gas-phase reaction ZrCl3(OEt) → ZrHCl3 + MeCHO by transition-state theory on CCSD(T)//PBE0-D3(BJ) (remark: not checked against measurements; the saddle lies below the separated products) -> log10 k∞ (s⁻¹) at 200 °C -11.6, log10 k∞ (s⁻¹) at 300 °C -6.7, log10 k∞ (s⁻¹) at 400 °C -3.6
gas-phase reaction Hf(OiPr)4 → HfH(OiPr)3 + Me2CO by transition-state theory on ωB97M-V//PBE0-D3(BJ) (remark: not checked against measurements; the saddle lies below the separated products) -> log10 k∞ (s⁻¹) at 200 °C -7.3, log10 k∞ (s⁻¹) at 300 °C -3.8, log10 k∞ (s⁻¹) at 400 °C -1.3
gas-phase reaction SiH(NMe2)3 → Si(NMe2)2 + HNMe2 by transition-state theory on ωB97M-V//PBE0-D3(BJ) (remark: not checked against measurements) -> log10 k∞ (s⁻¹) at 200 °C -19.7, log10 k∞ (s⁻¹) at 300 °C -13.8, log10 k∞ (s⁻¹) at 400 °C -9.7
the gas-phase reaction InCl2(OMe) → InHCl2 + HCHO by transition-state theory on PBE0-D3(BJ) (remark: not checked against measurements) -> log10 k∞ (s⁻¹) at 200 °C -2.5, log10 k∞ (s⁻¹) at 300 °C 0.2, log10 k∞ (s⁻¹) at 400 °C 2.1
the gas-phase reaction Sn(OMe)4 → SnH(OMe)3 + HCHO by transition-state theory on ωB97M-V//PBE0-D3(BJ) (remark: not checked against measurements) -> log10 k∞ (s⁻¹) at 200 °C -10.4, log10 k∞ (s⁻¹) at 300 °C -6.3, log10 k∞ (s⁻¹) at 400 °C -3.3
the gas-phase reaction ZnCl(OiPr) → ZnHCl + Me2CO by transition-state theory on ωB97M-V//PBE0-D3(BJ) (remark: not checked against measurements) -> log10 k∞ (s⁻¹) at 200 °C -1.7, log10 k∞ (s⁻¹) at 300 °C 0.9, log10 k∞ (s⁻¹) at 400 °C 2.8
gas-phase reaction SiH3Et → SiH4 + C2H4 by transition-state theory on r2SCAN-D4//PBE0-D3(BJ) (remark: not checked against measurements) -> log10 k∞ (s⁻¹) at 200 °C -22.2, log10 k∞ (s⁻¹) at 300 °C -16.1, log10 k∞ (s⁻¹) at 400 °C -11.8
the gas-phase reaction SiF3(StBu) → SiF3(SH) + Me2C=CH2 by transition-state theory on ωB97M-V//PBE0-D3(BJ) (remark: not checked against measurements) -> log10 k∞ (s⁻¹) at 200 °C -6.3, log10 k∞ (s⁻¹) at 300 °C -2.8, log10 k∞ (s⁻¹) at 400 °C -0.2
gas-phase reaction InMe2(NEtMe) → InHMe2 + MeN=CHMe by transition-state theory on CCSD(T)//PBE0-D3(BJ) (remark: not checked against measurements) -> log10 k∞ (s⁻¹) at 200 °C -2.2, log10 k∞ (s⁻¹) at 300 °C 0.5, log10 k∞ (s⁻¹) at 400 °C 2.4
gas-phase reaction AsH2(OiPr) → AsH + iPrOH by transition-state theory on ωB97M-V//PBE0-D3(BJ) (remark: not checked against measurements; the products need a change of spin) -> log10 k∞ (s⁻¹) at 200 °C -10.0, log10 k∞ (s⁻¹) at 300 °C -5.9, log10 k∞ (s⁻¹) at 400 °C -3.0
the gas-phase reaction GaCl2(NHMe) → GaHCl2 + HN=CH2 by transition-state theory on r2SCAN-D4//PBE0-D3(BJ) (remark: not checked against measurements) -> log10 k∞ (s⁻¹) at 200 °C -6.4, log10 k∞ (s⁻¹) at 300 °C -3.0, log10 k∞ (s⁻¹) at 400 °C -0.6
gas-phase reaction PH2(iBu) → PH + isobutane by transition-state theory on ωB97M(2)//PBE0-D3(BJ) (remark: not checked against measurements; the program warned about an electronic state; the products need a change of spin) -> log10 k∞ (s⁻¹) at 200 °C -15.0, log10 k∞ (s⁻¹) at 300 °C -10.0, log10 k∞ (s⁻¹) at 400 °C -6.5
gas-phase reaction SiCl3(NHtBu) → SiCl3(NH2) + Me2C=CH2 by transition-state theory on r2SCAN-D4//PBE0-D3(BJ) (remark: not checked against measurements) -> log10 k∞ (s⁻¹) at 200 °C -12.9, log10 k∞ (s⁻¹) at 300 °C -8.2, log10 k∞ (s⁻¹) at 400 °C -4.9
gas-phase reaction TaCl4(NHEt) → TaHCl4 + HN=CHMe by transition-state theory on CCSD(T)//PBE0-D3(BJ) (remark: not checked against measurements; the saddle lies below the separated products) -> log10 k∞ (s⁻¹) at 200 °C -5.0, log10 k∞ (s⁻¹) at 300 °C -1.8, log10 k∞ (s⁻¹) at 400 °C 0.4
gas-phase reaction Al(iPr)Cl2 → AlHCl2 + propene by transition-state theory on r2SCAN-D4//PBE0-D3(BJ) (remark: not checked against measurements) -> log10 k∞ (s⁻¹) at 200 °C -2.1, log10 k∞ (s⁻¹) at 300 °C 0.5, log10 k∞ (s⁻¹) at 400 °C 2.4
gas-phase reaction BH2(OtBu) → BH + tBuOH by transition-state theory on ωB97M(2)//PBE0-D3(BJ) (remark: not checked against measurements; the saddle lies below the separated products) -> log10 k∞ (s⁻¹) at 200 °C -37.2, log10 k∞ (s⁻¹) at 300 °C -27.6, log10 k∞ (s⁻¹) at 400 °C -21.2